With r2SCAN, we obtain for Y substituting for Pt in Ti3Pt (Pm-3n) (1 in 8) an electronic density of states near the Fermi level (within about 0.4 eV) of 1.115 states/eV per atom.
Calculations on La₂NiIn₁₀ (I4/mmm, No. 139) with HSE06 (remark: doubtful) yield an electronic density of states near the Fermi level (within about 0.4 eV) of 0.357 states/eV per atom.
With PBEsol, we obtain for Sc6As2S (C2/m) an electronic density of states near the Fermi level (within about 0.4 eV) of 0.936 states/eV per atom, a VRH shear modulus G of 52.35 GPa, a polycrystalline Young's modulus (Hill) of 130.5 GPa, a ν (Hill average) of 0.246, a polycrystalline longitudinal sound velocity of 6.056 km/s and a polycrystalline shear wave velocity of 3.514 km/s.
With r²SCAN+rVV10, we obtain for Hf2S (P63/mmc) an electronic density of states near the Fermi level (within about 0.4 eV) of 0.431 states/eV per atom.
Calculations on Ba₄As (R-3m, No. 166) with r2SCAN yield an electronic density of states near the Fermi level (within about 0.4 eV) of 1.030 states/eV per atom.
With HSE06, we obtain for the point defect Na_La in anti-ThCr2Si2-type La₂BiO₂ (1-in-10 replacement) an electronic density of states near the Fermi level (within about 0.4 eV) of 0.096 states/eV per atom.
With HSE06, we obtain for a neutral Pd-on-Ag antisite (next to 4 Ag and 8 Pd) in Pd6Ag5Sn (P2/m) (24-atom cell) an electronic density of states near the Fermi level (within about 0.4 eV) of 0.237 states/eV per atom.
With PBEsol, we obtain for the point defect Ti_Mo⁰ in Ti₅MoC₄Si₂ (P3m1, No. 156) (supercell of 48 atoms) an electronic density of states near the Fermi level (within about 0.4 eV) of 0.324 states/eV per atom.